Simulation summary

Within LAK on r²SCAN geometries, a Ga atom (bonded to 4 O at 1.80 to 1.86 Å) in amorphous Ga2O3 (defect-free, quenched sample 8) (remark: such values missed their lab check; a learned potential made the glass) is found to have a quadrupole coupling C_Q of ⁷¹Ga of -19.6 MHz.
A Ga atom (bonded to 5 O at 1.87 to 2.09 Å) in a-In–Ga–Zn–O with cation ratio In:Ga:Zn = 1:4:1 (undefected host, quenched structure no. 5) was studied in r²SCAN with semicore states (remark: such values missed their lab check; a learned potential made the glass), where its quadrupole coupling C_Q of ⁷¹Ga equals -27.6 MHz.
Within LAK on r²SCAN geometries, a Ga atom (bonded to 4 O; 3.70 Å from the defect) at an O vacancy holding two H (charge 0; as two H on metals; the missing O was bonded to 3 Ga; nearest metals Ga at 1.9 Å, Ga at 2.3 Å, Ga at 2.7 Å, Ga at 3.0 Å and Ga at 3.3 Å) in a-InGaO (In:Ga = 1:2) (remark: such values missed their lab check; a learned potential made the glass; includes a lasting rearrangement of the glass) is found to have a quadrupole coupling C_Q of ⁷¹Ga of -14.0 MHz.
Within DFT-r2SCAN, a Ga atom (bonded to 5 O; 3.39 Å from the defect) at interstitial H (charge -1; as a hydroxyl; nearest metals Ga at 2.3 Å, Ga at 2.6 Å, In at 2.7 Å, Ga at 2.8 Å and Ga at 3.1 Å) in a-InGaO (In:Ga = 1:5) (remark: such values missed their lab check; a learned potential made the glass; metals trap two of the electrons, and in HSE06 such forms are almost never as stable as charge +1) is found to have a quadrupole coupling C_Q of ⁷¹Ga of 12.4 MHz and a field-gradient asymmetry η of 0.58.
Within r²SCAN with semicore states, a Ga atom (bonded to 5 O at 1.90 to 1.95 Å) in amorphous Ga-Zn oxide (Ga:Zn = 5:1) (defect-free, quenched sample 5) (remark: such values missed their lab check; a learned potential made the glass) is found to have a quadrupole coupling C_Q of ⁷¹Ga of 19.6 MHz.
Within DFT-r2SCAN, a Ga atom (bonded to 4 O; 3.48 Å from the defect) at an O vacancy holding one H (charge -1; as H on metal; the missing O was bonded to 1 In, 2 Ga and 1 Zn; nearest metals Ga at 1.8 Å, In at 1.9 Å, Ga at 2.3 Å, Zn at 2.3 Å and Ga at 3.5 Å) in a-In–Ga–Zn–O with cation ratio In:Ga:Zn = 3:2:1 (remark: such values missed their lab check; a learned potential made the glass; metals trap two of the electrons, and in HSE06 such forms are almost never as stable as charge +1) is found to have a quadrupole coupling C_Q of ⁷¹Ga of -11.5 MHz and a field-gradient asymmetry η of 0.84.
Within LAK on r²SCAN geometries, a Ga atom (bonded to 4 O; 3.25 Å from the defect) at an O vacancy holding one H (charge +1; as H on metal; the missing O was bonded to 2 Ga and 1 Zn; nearest metals Zn at 1.9 Å, Ga at 2.0 Å, Ga at 2.4 Å, Zn at 3.2 Å and Ga at 3.3 Å) in a-GaZnO (Ga:Zn = 1:2) (remark: such values missed their lab check; a learned potential made the glass) is found to have a quadrupole coupling C_Q of ⁷¹Ga of -5.5 MHz.
Within HSE06 on r²SCAN geometries, a Ga atom (bonded to 6 O; 2.43 Å from the defect) at interstitial H (charge +1; as a hydroxyl; nearest metals Ga at 2.4 Å, In at 2.6 Å, In at 2.7 Å, In at 2.8 Å and In at 3.1 Å) in a-InGaO (In:Ga = 3:1) (remark: such values missed their lab check; a learned potential made the glass) is found to have a quadrupole coupling C_Q of ⁷¹Ga of 13.3 MHz.
A Ga atom (bonded to 4 O; 3.80 Å from the defect) at interstitial H (charge -1; as H on metal; nearest metals Zn at 1.6 Å, Zn at 2.0 Å, Zn at 3.2 Å, Ga at 3.2 Å and Zn at 3.5 Å) in amorphous Ga-Zn oxide (Ga:Zn = 1:1) was studied in DFT-r2SCAN (remark: such values missed their lab check; a learned potential made the glass; usually not the lowest form at this charge), where its quadrupole coupling C_Q of ⁷¹Ga equals -11.4 MHz and its field-gradient asymmetry η equals 0.65.
Within LAK on r²SCAN geometries, a Ga atom (bonded to 4 O; 2.82 Å from the defect) at interstitial H (charge +1; as a hydroxyl; nearest metals In at 2.5 Å, Ga at 2.6 Å, In at 2.6 Å, Ga at 2.8 Å and In at 2.8 Å) in a-InGaO (In:Ga = 2:1) (remark: such values missed their lab check; a learned potential made the glass) is found to have a quadrupole coupling C_Q of ⁷¹Ga of 14.0 MHz.
Within r²SCAN with semicore states, a Ga atom (bonded to 4 O at 1.82 to 1.88 Å) (the lower in coupling of 2 such) in a-In–Ga–Zn–O with cation ratio In:Ga:Zn = 2:3:1 (undefected host, quenched structure no. 8) (remark: such values missed their lab check; a learned potential made the glass) is found to have a quadrupole coupling C_Q of ⁷¹Ga of -16.5 MHz.
A Ga atom (bonded to 4 O; 2.94 Å from the defect) at an O vacancy holding two H (charge +2; as one H on metal and a hydroxyl; the missing O was bonded to 3 In and 1 Zn; nearest metals Zn at 1.9 Å, In at 2.1 Å, In at 2.2 Å, Ga at 3.7 Å and In at 3.8 Å) in a-In–Ga–Zn–O with cation ratio In:Ga:Zn = 2:1:2 was studied in DFT-r2SCAN (remark: such values missed their lab check; a learned potential made the glass), where its quadrupole coupling C_Q of ⁷¹Ga equals -10.5 MHz and its field-gradient asymmetry η equals 0.31.